r2SCAN gives an O atom (bonded to 3 In; 3.05 Å from the defect) at interstitial H (charge -1; as H on metal; nearest metals Zn at 1.6 Å, In at 2.0 Å, Zn at 2.8 Å, Zn at 3.5 Å and Zn at 3.6 Å) in amorphous In-Ga-Zn oxide (In:Ga:Zn = 2:1:2) (remark: not checked against measurements; a learned potential made the glass; usually not the lowest form at this charge; without the cell's charged background, about 0.2 eV higher per unit of positive charge; with the core hole its sign may differ) an O 1s BE shift (initial state only) vs. mean O BE of the defect-free film of -0.49 eV and a defect-induced initial-state shift in the O 1s binding energy of the same atom of -0.02 eV.
r2SCAN gives an O atom (bonded to 3 Ga; 3.13 Å from the defect) at an O vacancy (charge +2; the missing O was bonded to 3 Ga; nearest metals Ga at 2.0 Å, Ga at 2.1 Å, Ga at 2.2 Å, Ga at 2.9 Å and Ga at 3.5 Å) in amorphous In-Ga-Zn oxide (In:Ga:Zn = 1:4:1) (remark: not checked against measurements; a learned potential made the glass; includes a lasting rearrangement of the glass; without the cell's charged background, about 0.2 eV higher per unit of positive charge; with the core hole its sign may differ) an O 1s BE shift (initial state only) vs. mean O BE of the defect-free film of -0.07 eV and a defect-induced initial-state shift in the O 1s binding energy of the same atom of -0.30 eV.
r2SCAN gives an O atom (bonded to 2 Ga and 2 Zn; 2.74 Å from the defect) at an O vacancy (charge 0; the missing O was bonded to 1 In, 1 Ga and 2 Zn; nearest metals Ga at 1.7 Å, Zn at 1.7 Å, Zn at 1.9 Å, In at 2.8 Å and Ga at 3.5 Å) in amorphous In-Ga-Zn oxide (In:Ga:Zn = 1:3:6) (remark: not checked against measurements; a learned potential made the glass; with the core hole its sign may differ) an O 1s BE shift (initial state only) vs. mean O BE of the defect-free film of 0.40 eV and a defect-induced initial-state shift in the O 1s binding energy of the same atom of -0.12 eV.
r2SCAN predicts that an O atom (bonded to 1 In, 1 Ga and 2 Zn; 2.92 Å from the defect) at interstitial H (charge -1; as H on metal; nearest metals In at 1.8 Å, In at 2.8 Å, Zn at 3.1 Å, Ga at 3.1 Å and Zn at 3.3 Å) in amorphous InGaZnO4 (cooled at 270 K/ps) (remark: not checked against measurements; a learned potential made the glass; usually not the lowest form at this charge; without the cell's charged background, about 0.2 eV higher per unit of positive charge; with the core hole its sign may differ) has an O 1s BE shift (initial state only) vs. mean O BE of the defect-free film of 0.48 eV and a defect-induced initial-state shift in the O 1s binding energy of the same atom of -0.09 eV.
r2SCAN predicts that an O atom (bonded to 3 In; 2.47 Å from the defect) at interstitial H (charge -1; as a hydroxyl; nearest metals Ga at 2.3 Å, In at 2.7 Å, In at 2.7 Å, Zn at 3.1 Å and In at 3.2 Å) in non-crystalline In–Ga–Zn oxide with [In]:[Ga]:[Zn] = 3:1:2 (remark: not checked against measurements; a learned potential made the glass; metals trap two of the electrons, and in HSE06 such forms are almost never as stable as charge +1; includes a lasting rearrangement of the glass; without the cell's charged background, about 0.2 eV higher per unit of positive charge; with the core hole its sign may differ) has an O 1s BE shift (initial state only) vs. mean O BE of the defect-free film of -0.85 eV and a defect-induced initial-state shift in the O 1s binding energy of the same atom of -0.15 eV.
r2SCAN gives an O atom (bonded to 3 Ga; 2.86 Å from the defect) at interstitial H (charge +1; as a hydroxyl; nearest metals Ga at 2.2 Å, Zn at 2.4 Å, Zn at 2.5 Å, Zn at 2.6 Å and Ga at 2.7 Å) in a-GaZnO (Ga:Zn = 1:1) (remark: not checked against measurements; a learned potential made the glass; without the cell's charged background, about 0.2 eV higher per unit of positive charge; with the core hole its sign may differ) an O 1s BE shift (initial state only) vs. mean O BE of the defect-free film of 0.54 eV and a defect-induced initial-state shift in the O 1s binding energy of the same atom of 0.21 eV.
r2SCAN predicts that an O atom (bonded to 4 In; 3.89 Å from the defect) at interstitial H (charge +1; as a hydroxyl; nearest metals In at 2.5 Å, In at 2.5 Å, In at 2.7 Å, In at 2.8 Å and In at 2.9 Å) in In₂O₃ in the amorphous state (remark: not checked against measurements; a learned potential made the glass; without the cell's charged background, about 0.2 eV higher per unit of positive charge; with the core hole its sign may differ) has an O 1s BE shift (initial state only) vs. mean O BE of the defect-free film of 0.66 eV and a defect-induced initial-state shift in the O 1s binding energy of the same atom of 0.09 eV.
r2SCAN gives an O atom (bonded to 1 Ga and 3 Zn; 3.22 Å from the defect) at an O vacancy holding one H (charge -1; as H on metal; the missing O was bonded to 2 Ga and 1 Zn; nearest metals Zn at 1.6 Å, Ga at 1.8 Å, Zn at 3.0 Å, Ga at 3.2 Å and Zn at 3.3 Å) in amorphous Ga-Zn oxide (Ga:Zn = 1:2) (remark: not checked against measurements; a learned potential made the glass; metals trap two of the electrons, and in HSE06 such forms are almost never as stable as charge +1; without the cell's charged background, about 0.2 eV higher per unit of positive charge; with the core hole its sign may differ) an O 1s BE shift (initial state only) vs. mean O BE of the defect-free film of 0.33 eV and a defect-induced initial-state shift in the O 1s binding energy of the same atom of -0.35 eV.
r2SCAN gives an O atom (bonded to 3 In and 1 Zn; 3.70 Å from the defect) at interstitial H (charge +1; as a hydroxyl; nearest metals In at 2.3 Å, In at 2.5 Å, In at 2.6 Å, Ga at 2.6 Å and In at 3.2 Å) in non-crystalline In–Ga–Zn oxide with [In]:[Ga]:[Zn] = 5:1:3 (remark: not checked against measurements; a learned potential made the glass; without the cell's charged background, about 0.2 eV higher per unit of positive charge; with the core hole its sign may differ) an O 1s BE shift (initial state only) vs. mean O BE of the defect-free film of 0.21 eV and a defect-induced initial-state shift in the O 1s binding energy of the same atom of 0.23 eV.
r2SCAN predicts that an O atom (bonded to 1 In and 2 Zn; 3.17 Å from the defect) at interstitial H (charge -1; as H on metal; nearest metals Zn at 1.7 Å, In at 2.1 Å, Ga at 2.2 Å, In at 3.2 Å and In at 3.7 Å) in non-crystalline In–Ga–Zn oxide with [In]:[Ga]:[Zn] = 4:1:1 (remark: not checked against measurements; a learned potential made the glass; usually not the lowest form at this charge; includes a lasting rearrangement of the glass; without the cell's charged background, about 0.2 eV higher per unit of positive charge; with the core hole its sign may differ) has an O 1s BE shift (initial state only) vs. mean O BE of the defect-free film of -0.05 eV and a defect-induced initial-state shift in the O 1s binding energy of the same atom of 0.27 eV.
r2SCAN gives an O atom (bonded to 3 In; to 4 In without the defect; 2.87 Å from the defect) at interstitial H (charge -1; as a hydroxyl; nearest metals In at 2.6 Å, In at 2.7 Å, In at 2.8 Å, In at 2.9 Å and In at 3.1 Å) in a-InGaO (In:Ga = 3:1) (remark: not checked against measurements; a learned potential made the glass; it may ionize in a larger cell; metals trap two of the electrons, and in HSE06 such forms are almost never as stable as charge +1; without the cell's charged background, about 0.2 eV higher per unit of positive charge; with the core hole its sign may differ) an O 1s BE shift (initial state only) vs. mean O BE of the defect-free film of -0.61 eV and a defect-induced initial-state shift in the O 1s binding energy of the same atom of -0.72 eV.
r2SCAN gives an O atom (of a hydroxyl; neighbours Zn at 1.99 Å (which has 4 O), Zn at 2.19 Å (5 O), In at 2.28 Å (6 O); H at 0.969 Å; 0.97 Å from the defect) at interstitial H (charge -1; as a hydroxyl; nearest metals Zn at 2.4 Å, Zn at 2.5 Å, In at 2.7 Å, Zn at 2.8 Å and Zn at 3.3 Å) in non-crystalline In–Ga–Zn oxide with [In]:[Ga]:[Zn] = 1:1:2 (remark: not checked against measurements; a learned potential made the glass; metals trap two of the electrons, and in HSE06 such forms are almost never as stable as charge +1; includes a lasting rearrangement of the glass; without the cell's charged background, about 0.2 eV higher per unit of positive charge; with the core hole its sign may differ) an O 1s BE shift (initial state only) vs. mean O BE of the defect-free film of 1.07 eV and a defect-induced initial-state shift in the O 1s binding energy of the same atom of 1.55 eV.
r2SCAN gives an O atom (bonded to 2 In and 2 Zn; 2.68 Å from the defect) at an O vacancy (charge 0; the missing O was bonded to 2 In and 1 Zn; nearest metals In at 1.7 Å, Zn at 2.0 Å, In at 2.2 Å, In at 3.1 Å and Zn at 3.8 Å) in amorphous In-Zn oxide (In:Zn = 1:1) (remark: not checked against measurements; a learned potential made the glass; with the core hole its sign may differ) an O 1s BE shift (initial state only) vs. mean O BE of the defect-free film of -0.22 eV and a defect-induced initial-state shift in the O 1s binding energy of the same atom of 0.23 eV.
r2SCAN gives an O atom (bonded to 1 In, 2 Ga and 1 Zn; to 2 Ga and 1 Zn without the defect; 2.41 Å from the defect) at an O vacancy holding one H (charge -1; as H on metal; the missing O was bonded to 2 In, 1 Ga and 1 Zn; nearest metals In at 2.0 Å, In at 2.2 Å, Ga at 2.2 Å, Zn at 2.3 Å and Ga at 3.5 Å) in amorphous In-Ga-Zn oxide (In:Ga:Zn = 1:3:2) (remark: not checked against measurements; a learned potential made the glass; metals trap two of the electrons, and in HSE06 such forms are almost never as stable as charge +1; without the cell's charged background, about 0.2 eV higher per unit of positive charge; with the core hole its sign may differ) an O 1s BE shift (initial state only) vs. mean O BE of the defect-free film of -0.03 eV and a defect-induced initial-state shift in the O 1s binding energy of the same atom of 0.29 eV.
r2SCAN predicts that an O atom (bonded to 1 In and 2 Ga; 2.74 Å from the defect) at interstitial H (charge -1; as a hydroxyl; nearest metals In at 2.6 Å, In at 2.6 Å, Ga at 2.6 Å, In at 3.0 Å and In at 3.1 Å) in non-crystalline In–Ga–Zn oxide with [In]:[Ga]:[Zn] = 2:1:1 (remark: not checked against measurements; a learned potential made the glass; it may ionize in a larger cell; metals trap two of the electrons, and in HSE06 such forms are almost never as stable as charge +1; includes a lasting rearrangement of the glass; without the cell's charged background, about 0.2 eV higher per unit of positive charge; with the core hole its sign may differ) has an O 1s BE shift (initial state only) vs. mean O BE of the defect-free film of 0.43 eV and a defect-induced initial-state shift in the O 1s binding energy of the same atom of -0.02 eV.
r2SCAN predicts that an O atom (bonded to 2 In and 1 Ga; 2.78 Å from the defect) at an O vacancy holding one H (charge +1; as H on metal; the missing O was bonded to 3 In and 1 Zn; nearest metals In at 1.9 Å, Zn at 2.0 Å, In at 2.5 Å, In at 3.1 Å and Zn at 3.5 Å) in non-crystalline In–Ga–Zn oxide with [In]:[Ga]:[Zn] = 4:2:3 (remark: not checked against measurements; a learned potential made the glass; without the cell's charged background, about 0.2 eV higher per unit of positive charge; with the core hole its sign may differ) has an O 1s BE shift (initial state only) vs. mean O BE of the defect-free film of 0.19 eV and a defect-induced initial-state shift in the O 1s binding energy of the same atom of 0.21 eV.
r2SCAN gives an O atom (bonded to 2 In, 1 Ga and 1 Zn; 3.60 Å from the defect) at an O vacancy (charge +2; the missing O was bonded to 3 In; nearest metals In at 2.3 Å, In at 2.5 Å, In at 3.0 Å, In at 3.2 Å and In at 3.3 Å) in amorphous In-Ga-Zn oxide (In:Ga:Zn = 5:1:6) (remark: not checked against measurements; a learned potential made the glass; includes a lasting rearrangement of the glass; without the cell's charged background, about 0.2 eV higher per unit of positive charge; with the core hole its sign may differ) an O 1s BE shift (initial state only) vs. mean O BE of the defect-free film of 0.61 eV and a defect-induced initial-state shift in the O 1s binding energy of the same atom of 0.25 eV.
r2SCAN predicts that an O atom (bonded to 2 In, 1 Ga and 1 Zn; 2.94 Å from the defect) at an O vacancy holding one H (charge +1; as H on metal; the missing O was bonded to 2 In and 2 Zn; nearest metals Zn at 1.8 Å, In at 2.2 Å, Zn at 2.6 Å, In at 3.1 Å and Ga at 3.1 Å) in non-crystalline In–Ga–Zn oxide with [In]:[Ga]:[Zn] = 3:1:1 (remark: not checked against measurements; a learned potential made the glass; without the cell's charged background, about 0.2 eV higher per unit of positive charge; with the core hole its sign may differ) has an O 1s BE shift (initial state only) vs. mean O BE of the defect-free film of 0.85 eV and a defect-induced initial-state shift in the O 1s binding energy of the same atom of 0.18 eV.
r2SCAN gives an O atom (bonded to 1 In and 3 Zn; 2.81 Å from the defect) (the higher in shift of 2 such) at an O vacancy holding one H (charge -1; as H on metal; the missing O was bonded to 1 In and 3 Zn; nearest metals Zn at 1.8 Å, Zn at 2.2 Å, In at 2.3 Å, Zn at 2.5 Å and Zn at 3.1 Å) in a-InZnO (In:Zn = 1:5) (remark: not checked against measurements; a learned potential made the glass; it may ionize in a larger cell; metals trap two of the electrons, and in HSE06 such forms are almost never as stable as charge +1; without the cell's charged background, about 0.2 eV higher per unit of positive charge; with the core hole its sign may differ) an O 1s BE shift (initial state only) vs. mean O BE of the defect-free film of 0.13 eV and a defect-induced initial-state shift in the O 1s binding energy of the same atom of 0.24 eV.
r2SCAN predicts that an O atom (bonded to 3 Ga; 3.22 Å from the defect) at an O vacancy holding two H (charge +2; as one H on metal and a hydroxyl; the missing O was bonded to 4 Ga; nearest metals Ga at 1.8 Å, Ga at 2.0 Å, Ga at 2.2 Å, Ga at 2.2 Å and Ga at 3.3 Å) in a-InGaO (In:Ga = 1:2) (remark: not checked against measurements; a learned potential made the glass; without the cell's charged background, about 0.2 eV higher per unit of positive charge; with the core hole its sign may differ) has an O 1s BE shift (initial state only) vs. mean O BE of the defect-free film of 0.37 eV and a defect-induced initial-state shift in the O 1s binding energy of the same atom of 0.12 eV.
r2SCAN predicts that an O atom (bonded to 2 In and 1 Ga; 3.59 Å from the defect) at an O vacancy (charge 0; the missing O was bonded to 2 In and 2 Ga; nearest metals In at 2.0 Å, In at 2.0 Å, Ga at 2.1 Å, Ga at 2.5 Å and Ga at 3.1 Å) in a-InGaO (In:Ga = 1:5) (remark: not checked against measurements; a learned potential made the glass; with the core hole its sign may differ) has an O 1s BE shift (initial state only) vs. mean O BE of the defect-free film of -0.24 eV and a defect-induced initial-state shift in the O 1s binding energy of the same atom of -0.07 eV.
r2SCAN gives an O atom (bonded to 3 In and 1 Ga; 3.15 Å from the defect) at an O vacancy (charge +2; the missing O was bonded to 1 In and 2 Ga; nearest metals Ga at 1.9 Å, In at 2.5 Å, Ga at 2.7 Å, In at 3.4 Å and Ga at 3.5 Å) in a-InGaO (In:Ga = 1:1) (remark: not checked against measurements; a learned potential made the glass; includes a lasting rearrangement of the glass; without the cell's charged background, about 0.2 eV higher per unit of positive charge; with the core hole its sign may differ) an O 1s BE shift (initial state only) vs. mean O BE of the defect-free film of 0.64 eV and a defect-induced initial-state shift in the O 1s binding energy of the same atom of -0.17 eV.
r2SCAN predicts that an O atom (bonded to 3 Ga; 3.54 Å from the defect) (the higher in shift of 2 such) at interstitial H (charge +1; as a hydroxyl; nearest metals Ga at 2.4 Å, Ga at 2.5 Å, Ga at 2.8 Å, Ga at 3.3 Å and Ga at 3.3 Å) in Ga₂O₃ in the amorphous state (remark: not checked against measurements; a learned potential made the glass; includes a lasting rearrangement of the glass; without the cell's charged background, about 0.2 eV higher per unit of positive charge; with the core hole its sign may differ) has an O 1s BE shift (initial state only) vs. mean O BE of the defect-free film of -0.26 eV and a defect-induced initial-state shift in the O 1s binding energy of the same atom of 0.58 eV.
r2SCAN predicts that an O atom (bonded to 2 In and 2 Zn; 2.52 Å from the defect) at an O vacancy (charge +2; the missing O was bonded to 2 In, 1 Ga and 1 Zn; nearest metals In at 1.9 Å, Zn at 2.0 Å, Ga at 2.4 Å, In at 2.6 Å and Zn at 3.2 Å) in amorphous In-Ga-Zn oxide (In:Ga:Zn = 1:1:4) (remark: not checked against measurements; a learned potential made the glass; without the cell's charged background, about 0.2 eV higher per unit of positive charge; with the core hole its sign may differ) has an O 1s BE shift (initial state only) vs. mean O BE of the defect-free film of -0.01 eV and a defect-induced initial-state shift in the O 1s binding energy of the same atom of 0.20 eV.